Simulation summary

According to r2SCAN, CaZrO3 (space group Cmcm) has a m_e*[100] of 0.53 m_e, an electron effective mass m_e* along the b direction of 1.0 m_e and a m_e*[001] of 1.4 m_e.
At the r2SCAN+rVV10 level, K2UOSe3 (space group Immm) shows an electron effective mass m_e* along the b direction of 1.6 m_e and a m_e*[100] of 3.3 m_e.